As$_2$OSi$_2$(010) (Cmc2$_1$, orthorhombic) (9.5 Å film) was studied in GGA-PBEsol, where its average nearest-neighbor distance equals 1.937 Å, its vertical distance between the film's topmost and bottommost nuclei equals 6.033 Å and its shortest interatomic distance equals 1.663 Å.

Within PBE+D3(BJ), a free-standing 2D crystal of ReSSe (R3m, rhombohedral) (5 layers) is found to have an average nearest-neighbor distance of 2.439 Å, a distance between the outermost atomic planes of 28.82 Å and an average interlayer spacing of 6.356 Å.

The (001) surface of rock-salt CaTe (Fm-3m) (18.9 Å film) was studied in GGA-PBEsol, where its average nearest-neighbor distance equals 3.122 Å, its vertical distance between the film's topmost and bottommost nuclei equals 15.92 Å and its shortest interatomic distance equals 3.070 Å.

A slab cut parallel to the (100) plane of O$_2$V (about 9 Å thick, with S for the outermost O) was studied in GGA-PBE, where its average nearest-neighbor distance equals 1.920 Å, its distance between the outermost atomic planes equals 9.943 Å and its first-neighbor distance from a substitutional site to the film's host atoms equals 2.263 Å.

Mo$_3$W(0001) (R$\bar{3}$m, rhombohedral) (4.6 Å film) was studied in GGA-PBE, where its average nearest-neighbor distance equals 2.479 Å, its vertical distance between the film's topmost and bottommost nuclei equals 3.158 Å and its shortest interatomic distance equals 2.417 Å.

Within GGA-PBE, IrRu(11$\bar{2}$0) (R$\bar{3}$m, rhombohedral) (4.1 Å film) is found to have an average nearest-neighbor distance of 2.539 Å, a vertical distance between the film's topmost and bottommost nuclei of 2.500 Å and a shortest interatomic distance of 2.462 Å.

Cu$_2$La(11$\bar{2}$0) (P6/mmm, hexagonal) (4.3 Å film) was studied in GGA-PBEsol, where its average nearest-neighbor distance equals 2.589 Å, its vertical distance between the film's topmost and bottommost nuclei equals 2.108 Å and its shortest interatomic distance equals 2.420 Å.

Within GGA-PBEsol, the (11-20) surface of LiYS2 (R-3m) (5.8 Å film) is found to have an average nearest-neighbor distance of 2.562 Å, a vertical distance between the film's topmost and bottommost nuclei of 3.896 Å and a shortest interatomic distance of 2.456 Å.

Within GGA-PBE, the (100) surface of RhGe (Pnma) (11.4 Å film) is found to have an average nearest-neighbor distance of 2.472 Å, a vertical distance between the film's topmost and bottommost nuclei of 10.44 Å and a shortest interatomic distance of 2.440 Å.

Within GGA-PBE, CNb$_2$Si(110) (P4/mmm, tetragonal) (7.3 Å film) is found to have an average nearest-neighbor distance of 2.285 Å, a vertical distance between the film's topmost and bottommost nuclei of 5.907 Å and a shortest interatomic distance of 2.088 Å.

Within r²SCAN, CdMg$_2$Te$_5$Zn$_2$(010) (Imm2, orthorhombic) (4.4 Å film) is found to have an average nearest-neighbor distance of 2.653 Å, a vertical distance between the film's topmost and bottommost nuclei of 3.335 Å and a shortest interatomic distance of 2.560 Å.

Within GGA-PBEsol, a slab cut parallel to the (110) plane of AlNi (about 14 Å thick, with Pt for the outermost Al) is found to have an average nearest-neighbor distance of 2.433 Å, a distance between the outermost atomic planes of 12.29 Å and a first-neighbor distance from a substitutional site to the film's host atoms of 2.481 Å.

The (010) surface of Hf2ZrTi2N5 (Imm2) (8.8 Å film) was studied in GGA-PBEsol, where its average nearest-neighbor distance equals 2.123 Å, its vertical distance between the film's topmost and bottommost nuclei equals 6.823 Å and its shortest interatomic distance equals 2.025 Å.

Within GGA-PBE, the (11-20) surface of MgZnO2 (P-6m2) (3.5 Å film) is found to have an average nearest-neighbor distance of 1.947 Å, a vertical distance between the film's topmost and bottommost nuclei of 2.119 Å and a shortest interatomic distance of 1.934 Å.

Within GGA-PBEsol, STi(11$\bar{2}$0) (P$\bar{6}$m2, hexagonal) (9.7 Å film) is found to have an average nearest-neighbor distance of 2.417 Å, a vertical distance between the film's topmost and bottommost nuclei of 8.398 Å and a shortest interatomic distance of 2.385 Å.

Within GGA-PBE, O$_4$OsPt(010) (Cmmm, orthorhombic) (6.4 Å film) is found to have an average nearest-neighbor distance of 1.994 Å, a vertical distance between the film's topmost and bottommost nuclei of 6.821 Å and a shortest interatomic distance of 1.982 Å.